Computed values

crystal & system & method & remark & result \\
\hline
near-interface Ge vacancy in HfO2/Ge(001) & 0.5 Å into the Ge from interface 1, the upper (001) face of Ge against HfO2, at a site bonded to 2 Ge + 2 O & HSE06 & one site in one model; one charge is only metastable; includes a wider rearrangement of the stack; not converged with the cell's size; this method missed its lab check & vertical transition level relative to the Ge valence band maximum, q = -4 → -3 0.88 eV; lattice relaxation energy following the vertical -4 → -3 transition 0.15 eV; ΔQ between the relaxed geometries of charge states -3 and -4 2.5 amu^½ Å \\
an O vacancy near the interface of GeO2 on Ge(001) & 4.8 Å into the amorphous GeO2 from interface 1, at a site bonded to 2 Ge & HSE06 & one site in one model; one charge is only metastable; not converged with the cell's size; this method missed its lab check & vertical transition level relative to the Ge valence band maximum, q = +2 → +1 0.58 eV; lattice relaxation energy following the vertical +2 → +1 transition 1.92 eV; ΔQ between the relaxed geometries of charge states +2 and +1 5.7 amu^½ Å \\